r2SCAN+rVV10 predicts that Sc₂RhPt in P4/mmm has a density of states within about 0.2 eV of the Fermi level of 0.476 states/eV per atom and a mean Fermi velocity of 6.064 10⁵ m/s.